Computed values

Task: estimate the r²SCAN result for HgCu2GeTeS3 [#8].
Answer: mass density 5.91 g/cc, energy above the lowest-energy combination of other phases 73 meV/atom and energy of cohesion 3.20 eV atom⁻¹

Q: What does r²SCAN give for ThAl2CaO6 [#51]?
A: The mass density is 6.69 g/cc, the energy above the lowest-energy combination of other phases is 30 meV/atom and the energy of cohesion is 6.78 eV atom⁻¹.